Calculated properties

| formula | symmetry | system | method | remark | result |
|---|---|---|---|---|---|
| TiNbO4 | Imm2 | - | r2SCAN | doubtful | density of states within about 0.4 eV of the Fermi energy 0.512 states/eV per atom |
| CdCl2 | - | S substituting for Cl in a sheet, 1 in 24 | LDA | - | CBM depth below vacuum 7.16 eV |